According to HISS, C11NO3Zr15 (Cm) has a density of states within about 0.4 eV of the Fermi level of 0.231 states/eV per atom. According to HSEsol, Ca2Zn3InGa4 (C222) has a density of states within about 0.4 eV of the Fermi level of 0.261 states/eV per atom. According to HSE06, a (010)-oriented surface of Al2Ga2InP5 (Cm) (film thickness 3.9 Å) has a calculated smallest direct gap of 2.907 eV. At the r²SCAN+D3(BJ) level, a phosphorus-on-bismuth substitution (site 2 of 2) in BiPd3 (Pmma) (1 of 8 replaced) shows a density of states within about 0.4 eV of the Fermi level of 0.477 states/eV per atom. According to r2SCAN, a (11-20)-oriented surface of CoH6LiNa2 (P-3m1) (film thickness 10.0 Å) has an electron affinity of 2.6 eV. At the vdW-DF2 level, a (001)-oriented surface of BiCuPtS3 (P212121) (film thickness 18.7 Å) shows an ionization potential of 5.3 eV. At the r2SCAN level, Al7Rh8Sb (Cmmm) (middle one of the dopant pairs) shows a density of states within about 0.4 eV of the Fermi level of 0.317 states/eV per atom and an interaction energy of the pair (negative for attraction) of -0.615 eV. At the HSE12+SOC level, Ag3AuS2 (Ibam) shows a calculated smallest direct gap of 2.524 eV.